Crystal; Space group; Case; Method; Remark; Result
gas-phase dissociation NbCl4(OSiMe3)⁺ → NbCl3(OSiMe3)⁺ + Cl; -; -; ωB97M-V//ωB97X-D3(BJ); not checked against measurements; dissociation energy at 0 K 0.51 eV
the reaction CH3OH* → CH2OH* + H* on Mo(321) precovered with 3.0 (CH3)3CN per nm²; -; 1.67 nm² cell; r2SCAN+rVV10//rev-vdW-DF2; "the same calculation in rev-vdW-DF2 missed its lab check on clean surfaces' barriers; the layer has a lower arrangement that the search missed; the layer rearranges into a higher form than its reference, and a lower one may exist; the search may have missed a lower arrangement of the layer; any barrier to entering the layer is left out"; energy of the transition state relative to the gas-phase reactant -0.13 eV
In-Ga-Zn oxide (amorphous, 4:1:1 metal atomic ratio); -; "In atom (bonded to 5 O; 3.39 Å from the defect) at interstitial H (charge +1; as a hydroxyl; nearest metals Zn at 2.3 Å, Ga at 2.5 Å, In at 2.6 Å, In at 3.4 Å and In at 3.4 Å)"; r2SCAN; "such values missed their lab check, which had only other elements; a learned potential made the glass; includes a lasting rearrangement of the glass"; "quadrupole coupling C_Q of ¹¹⁵In 166 MHz; field-gradient asymmetry η 0.88"
antipolar o-Hf0.5Zr0.5O2 (001) film (Pbca, freestanding, 6 cation layers thick); -; Miller indices referred to a 10.0 × 5.2 × 5.1 Å cell, alternating Hf and Zr planes, under -3% biaxial strain, clean surfaces; r2SCAN+rVV10; "not checked against measurements; it may have no barrier to the lower form; only metastable"; "surface stress along the cell's 5.08 Å edge (positive if tensile) 3.69 N/m; surface stress perpendicular to the cell's 5.08 Å edge (positive if tensile) 3.49 N/m; magnitude of the shear surface stress along the cell's 5.08 Å edge 0.01 N/m"
Hf0.5Zr0.5O2/SiO2 on Si(001); -; "Hf atom (bonded to 5 O at 1.91 to 2.18 Å; 3.5 Å from the defect's centre; 2.8 Å into the amorphous Hf0.5Zr0.5O2 from the SiO2/Hf0.5Zr0.5O2 interface nearest the channel's lower face) at interstitial H (charge +1; 1.0 Å into the amorphous Hf0.5Zr0.5O2 from the SiO2/Hf0.5Zr0.5O2 interface nearest the channel's lower face) in a stack"; HSE06 ΔSCF; "atoms' shifts narrowly missed their lab check; one small model of the interface; a final state kept from drawing electrons into an empty level; the frozen core made Hf's shifts 21% too large in test molecules"; core-level Hf 4f binding-energy shift (relative to the mean line inside the amorphous Hf0.5Zr0.5O2 without the defect) 0.24 eV
gas-phase ion-pair formation e⁻ + TaMeCl4 → TaMeCl3⁺ + Cl⁻ + e⁻; -; -; CCSD(T)//ωB97X-D3(BJ); not checked against measurements; thermochemical threshold energy at 0 K 7.13 eV
intermediate 2 for water attack cleaving the Si–O bond of SiF3–OSi(OH)3, a cluster model of SiO2, in aqueous solution; -; "1 further explicit water, in pure water, associative path; at this point: adduct"; B3LYP-D4/C-PCM; -; Si-O distance (bond to the leaving group) 1.664 Å
amorphous Ga-Zn oxide (Ga:Zn = 1:5); -; "Zn atom (bonded to 4 O; 3.39 Å from the defect) at an O vacancy (charge 0; the missing O was bonded to 2 Ga and 1 Zn; nearest metals Ga at 1.5 Å, Ga at 1.5 Å, Zn at 2.1 Å, Zn at 3.0 Å and Zn at 3.4 Å)"; HSE06 on r2SCAN geometries; "such values missed their lab check; a learned potential made the glass; the sign means little, as η is near 1"; quadrupole coupling C_Q of ⁶⁷Zn 18.3 MHz
[Ge(C2O4)(OH)4]2- + C2H2O4 = [Ge(C2O4)2(OH)2]2- + 2 H2O (aqueous); -; ligand, in any protonation state: oxalate; LC-ωPBE-D3(BJ)/SMD//B3LYP-D4 with no outer waters; not checked against measurements, and ωB97M-V/SMD's mean absolute error on binding constants is 9.3 log units; log10 of the equilibrium constant at 25 °C 18.1
adsorbed NH2 on Sc–Si-terminated ScSi(010) (lattice constants ordered c < a < b); -; -; rev-vdW-DF2; -; "shortest bond from adsorbate N to surface Sc 2.26 Å; N-H bond length within the adsorbate 1.03 Å"
alpha-quartz SiO2; P3221; S on O's site next to interstitial Na, charge 0, spin 1/2, about C1 symmetry, nucleus: Si with 4 O at 1.59 to 1.62 Å, 3.14 Å from the atom with the most spin; r2SCAN on HSE06 geometries; the isotropic part lacks core polarization; "isotropic ²⁹Si hyperfine coupling a -46.9 MHz; axial ²⁹Si hyperfine coupling b (A∥ = a + 2b) -2.78 MHz"
TaN(001)/amorphous HfO2/TaN(001) with an excess of 4.8 O atoms nm⁻²; -; "Ta atom (bonded to 1 O at 2.08 Å, 5 N at 2.23 to 2.39 Å and 1 Ta at 2.75 Å; 2.9 Å from the defect's centre; in the electrode's outer plane) at H on O's site (1.9 Å into the amorphous HfO2 from the electrode's outer plane) in a stack"; PBEsol ΔSCF on r2SCAN geometries; "atoms' shifts narrowly missed their lab check; one small model of the interface; the stack has a lower, rebuilt form; includes a wider rearrangement of the stack; atoms move off their sites"; "core-level Ta 4f binding-energy shift (relative to the same atom without the defect) -0.21 eV; initial-state part of the Ta 4f shift (relative to the same atom without the defect) -0.27 eV; final-state (screening) part of the Ta 4f shift (relative to the same atom without the defect) 0.06 eV"
the gas-phase ligand exchange VOCl3 + Al(N(CH3)2)3 → VO(N(CH3)2)Cl2 + Al(N(CH3)2)2Cl; -; -; transition-state theory with Eckart tunneling on PW6B95-D3(BJ)//ωB97X-D3(BJ); "not checked against measurements; one step's saddle wasn't found in DFT; overstated, as the saddle lies below the reactants"; "log10 of the rate constant in cm³ molecule⁻¹ s⁻¹ (100 °C, high-pressure limit) -10.3; log10 of the rate constant in cm³ molecule⁻¹ s⁻¹ (200 °C, high-pressure limit) -11.5; log10 of the rate constant in cm³ molecule⁻¹ s⁻¹ (300 °C, high-pressure limit) -12.4; log10 of the rate constant in cm³ molecule⁻¹ s⁻¹ (400 °C, high-pressure limit) -12.9"
gaseous AlMe2Cl; -; name: chlorodimethylaluminium (DMAC); G0W0@ωB97X-D3(BJ)//ωB97X-D3(BJ); not checked against measurements; "binding energy of occupied level 2 (counted from the highest, with levels of like energy grouped) 11.9 eV; binding energy of occupied level 3 (counted from the highest, with levels of like energy grouped) 11.9 eV; binding energy of occupied level 4 (counted from the highest, with levels of like energy grouped) 14.2 eV; binding energy of occupied level 5 (counted from the highest, with levels of like energy grouped) 14.5 eV; binding energy of occupied level 6 (counted from the highest, with levels of like energy grouped) 22.3 eV; binding energy of occupied level 7 (counted from the highest, with levels of like energy grouped) 24.5 eV"
the reaction CH3NC(CH3)O* + O* → CH3C(O)NCH2* + OH* on Cu(111); -; -; harmonic transition-state theory on RPBE//rev-vdW-DF2; -; "log10 of the forward rate constant in s⁻¹ (200 °C, per site at unit coverages) 1.9; log10 of the forward rate constant in s⁻¹ (300 °C, per site at unit coverages) 3.7; log10 of the forward rate constant in s⁻¹ (400 °C, per site at unit coverages) 5.0; log10 of the backward rate constant in s⁻¹ (300 °C, per site at unit coverages) 7.7"
w-aluminum nitride; -; W_Al, charge 0, spin 3/2, about Cs symmetry, nucleus: Al with 4 N at 1.86 to 1.90 Å, 3.31 Å from the atom with the most spin, mean of 2 alike; DD-PBE0 on HSE06 geometries; "the ground state is unsure; the isotropic part lacks core polarization"; "isotropic ²⁷Al hyperfine coupling a 6.75 MHz; axial ²⁷Al hyperfine coupling b (A∥ = a + 2b) 0.49 MHz"
B1-phase AlN with Mg occupying 12.5% and Ge occupying 12.5% of cation sites; -; relaxed lattice parameters and positions (zero stress), one Al36Mg6Ge6N48 SQS, no configurational averaging; r2SCAN+rVV10; the same calculation in HSE06 missed its lab check; calculated band gap (counting any defect levels) 3.1 eV
In-Ga-Zn oxide (amorphous, 3:2:1 metal atomic ratio); -; 36 In atoms, melt-quench model no. 5, without defects; r2SCAN; "not checked against measurements; a learned potential made the glass"; "standard deviation over atoms of the initial-state In 1s shift 0.28 eV; lowest initial-state In 1s binding-energy shift (relative to their mean) -0.63 eV; highest initial-state In 1s binding-energy shift (relative to their mean) 0.51 eV"
interstitial Be in amorphous W39Si23N38; -; starting positions at the largest voids, after relaxation, mean over sites; r2SCAN; "not checked against measurements; a learned potential made the glass; the glass settled further at some sites"; solution energy (against bulk Be) -0.77 eV
six-coordinate site of α-AlF3(01-12); -; reaction AlBr3* → Al vacancy + AlBr3(g) at a top Al atom (originally bonded to 6 F), 1.92 nm² slab cell; ωB97M-V//r2SCAN+rVV10; "not checked against measurements; a state may be metastable"; desorption energy of the etch product 3.25 eV
In-Ga-Zn oxide (amorphous, 2:1:3 metal atomic ratio); -; "H atom (neighbours In at 1.90 Å (which has 5 O), In at 2.00 Å (5 O); nearest O at 2.71 and 2.72 Å) at an O vacancy holding one H (charge -1; as H on metal; the missing O was bonded to 2 In and 2 Zn; nearest metals In at 2.2 Å, In at 2.3 Å, Zn at 2.4 Å, Ga at 2.9 Å and Zn at 3.0 Å)"; r2SCAN; "such values missed their lab check, which had only other elements; a learned potential made the glass; it may ionize in a larger cell; metals trap two of the electrons, and in HSE06 such forms are almost never as stable as charge +1"; "quadrupole coupling C_Q of ²H 0.034 MHz; field-gradient asymmetry η 0.70"
perovskite SrHfO3 with 2 Nd substituting for Sr and 1 Sr vacancy per 8 formula units; -; lowest-energy ordering sampled, stress-free Pm structure, pseudocubic axes labeled so that a ≤ b ≤ c; PBEsol; the same calculation in r2SCAN+rVV10 missed its lab check; "soft-mode frequency along a 88 cm-1; soft-mode frequency along b 126 cm-1; soft-mode frequency along c 254 cm-1; soft-mode share of the ionic permittivity along a 0.17; soft-mode share of the ionic permittivity along b 0.11; soft-mode share of the ionic permittivity along c 0.25"
wurtzite zinc(II) oxide; P63mc; H_i-In_Zn, net spin moment: 1 μB for charge +1, 0 μB for charge 0, metastable defect configuration for charge 0; DD-r2SCAN; "one charge is never the lowest (negative U); the pair isn't bound at some charges; such barriers missed their lab check, and real ones can be far lower"; "classical capture barrier from the configuration-coordinate curves (electron capture at charge +1) 0.00 eV; Marcus capture barrier (electron capture at charge +1) 0.01 eV; classical capture barrier from the configuration-coordinate curves (hole capture at charge 0) 1.39 eV; Marcus capture barrier (hole capture at charge 0) 1.82 eV"
silicon and cerium co-doped tetragonal-phase ZrO2 (P42/nmc), at 3.12% and 3.12% of cation sites, respectively; -; relaxed lattice parameters and positions (zero stress), one Zr30SiCeO64 SQS, no configurational averaging; r2SCAN+rVV10; -; volume per cation site 33.61 Å³
amorphous InZnO_x (In/Zn = 5/1); -; "In atom (bonded to 6 O; 3.64 Å from the defect) (the higher in coupling of 2 such) at an O vacancy (charge 0; the missing O was bonded to 3 In; nearest metals In at 1.6 Å, In at 1.9 Å, In at 2.1 Å, In at 3.6 Å and In at 3.6 Å)"; LAK on r2SCAN geometries; "such values missed their lab check, which had only other elements; a learned potential made the glass"; quadrupole coupling C_Q of ¹¹⁵In 177 MHz
wurtzite-type GaN with beryllium substituted on 12.5% and germanium on 12.5% of the cation sites; -; relaxed lattice parameters and positions (zero stress), one Ga36Be6Ge6N48 SQS, no configurational averaging; r2SCAN; the same calculation in r2SCAN+rVV10 missed its lab check; "optical permittivity perpendicular to c 5.34; optical permittivity along c 5.54"
antiferrodistortive strontium titanium oxide; -; Os_Ti, μ_tot(q = +4) = 0 μB, μ_tot(q = +3) = 1 μB; r2SCAN; "depends on the cell's size; may include a distortion of the host itself; such energies were too low in their lab check"; "vertical emission energy if radiative (electron capture at charge +4) 1.21 eV; vertical photoionization energy (hole release from charge +4) 1.09 eV"
hydroxylated α-Al2O3(0001), with 15.3 bridging OH per nm²; -; "reaction O-AlMeCl* + O → O-AlCl(CH2)* + OH (hydrogen abstraction by a radical; following O-H* + AlMe2Cl → O-AlMeCl* + CH4; the grafted Al is bonded to one O and two OH of the surface), 1.37 nm² cell"; r2SCAN+rVV10; -; "highest occupied level of the slab (before the step, relative to vacuum) -6.27 eV; lowest unoccupied level of the slab (before the step, relative to vacuum) -1.31 eV; change in the cell's outward dipole (at the transition state, from the surface before the step) -0.06 e Å"
HfO2 (hafnium dioxide); -; PKA on the O sublattice, monoclinic (baddeleyite), β = 99° with a < b < c, 4-coordinated by Hf, N = 192, T = 0 K, recoil direction d = [-0.2 -0.29 -1], 33° from the direction to a bonded neighbour, 0.9 Å miss distance from the O atom 2.5 Å ahead; r2SCAN molecular dynamics; -; "greatest kinetic energy of any other atom (after a recoil of 39.1 eV) 9.8 eV; greatest kinetic energy of any other atom (after a recoil of 42.8 eV) 12.3 eV"
H interstitial close to the Si(001)/Al2O3 interface; -; 1.0 Å into the amorphous Al2O3 from interface 2, the lower (001) face of Si against Al2O3, bonded to 1 O at charge +1, bonded to 1 Si at charge -1, Fermi level at the VBM of Si, against H2 molecules; r2SCAN; "one site in one model; its rebonding leaves an atom further out short of a bond; not checked against measurements"; formation energy (charge 0) 1.47 eV
polar Pca2₁ HfO2 containing Mg on 6.25% of cation sites together with compensating O-site vacancies on 3.12% of O sites; -; (001)-oriented film, ε = -2% (biaxial), one Hf30Mg2O62 special quasirandom structure, monodomain, x1 along the long cell axis, x3 along P referenced to fluorite; r2SCAN; not checked against measurements; "elastic constant C44 78 GPa; elastic constant C55 87 GPa; elastic constant C66 121 GPa"
hydrogen-terminated silicon (100)-(2×1) with one hydrogen atom at each end of every dimer; -; band of the Si-H stretch of SiH bonded to three Si (5 modes per cell) at the reacting site before the step Si-H* + Ir(acac)3 → Si-Ir(acac)2* + Hacac, 1.2 nm² per periodic cell; PBEsol; -; harmonic wavenumber (intensity-weighted mean) 2096 cm-1